* (2×1)-reconstructed Si(100) surface with each dimer atom capped by a single H, band of the scissor of CH2 bonded to C and N (mixed with the antisymmetric deformation of CH3 bonded to C; one mode per cell) at the reacting site after the step Si-H* + Hf(NEtMe)4 → Si-NEtMe* + HfH(NEtMe)3, 1.2 nm² cell: r2SCAN+rVV10 (remark: not checked against measurements; this method's intensities are noisy on Si and Ge, and weak ones by twofold or more; the product may have lower forms) IR band intensity per simulation cell (electric field along the surface normal) 0.3 km/mol
* α-cristobalite SiO$_{2}$(101) surface with 4.9 single silanol groups per nm², band of the Si-O stretch of O bonded to Ga and Si (one mode per cell) at the reacting site after the step O-H* + GaMe3 → O-GaMe2* + CH4, 1.6 nm² cell: PBEsol (remark: not checked against measurements; the product may have lower forms) IR band intensity per simulation cell (electric field along the surface normal) 150 km/mol